Calculated properties

KNa2TlBr4 in R-3m | r2SCAN+rVV10 | heat of formation -1.61 eV/atom
Mo2Br3Cl3 in Amm2 | r2SCAN+U+rVV10 | heat of formation -1.06 eV/atom
BeCrN4Sr2 in Cmc21 | DFT-PBEsol | heat of formation -1.02 eV/atom
cubic perovskite potassium vanadium trifluoride | r2SCAN+rVV10 | heat of formation -3.13 eV/atom
HfOCl2F in P42/mmc | DFT (r2SCAN) | heat of formation -2.42 eV/atom
LiNa2Sb in P4/nmm | r2SCAN+rVV10 | heat of formation -0.61 eV/atom
AgCl6MoPd in P21212 | r2SCAN+U+rVV10 | heat of formation -0.88 eV/atom
EuH4Mg in Cmc21 | DFT (r2SCAN) | heat of formation -0.49 eV/atom
LaO6Ru2Sr in I4/mmm | DFT (r2SCAN) | heat of formation -2.21 eV/atom
Pt3Si2Y2 in Pbam | DFT (r2SCAN) | heat of formation -1.30 eV/atom
AlCrSi in P4/mmm | DFT (r2SCAN) | heat of formation -0.19 eV/atom
Ba2TiReO6 in P63/mmc | DFT (r2SCAN) | heat of formation -2.86 eV/atom
BC5Na in Pm | DFT (r2SCAN) | heat of formation -0.11 eV/atom
AlGaH4Rb2 in Pmma | DFT (r2SCAN) | heat of formation -0.28 eV/atom
MgPtCuIn3 in C2 | DFT-PBE | heat of formation -0.28 eV/atom
NbNi5Te2 in I4/mmm | r2SCAN+rVV10 | heat of formation -0.23 eV/atom